[r²SCAN+rVV10//rev-vdW-DF2] HCOOH* dissociation to HCO* + OH* on Rh(111) with 1.3 acac/nm² preadsorbed, 1.57 nm² cell, acac: acetylacetonate (remark: not checked against measurements; the slab's lower magnetic state isn't used): ΔE of reaction with adsorbates at infinite separation = -0.22 eV
[RPBE//rev-vdW-DF2] CCHCO* fragmentation step giving CHC* + CO* on an Ir(100) slab (remark: not checked against measurements): ΔE of reaction with adsorbates at infinite separation = -1.32 eV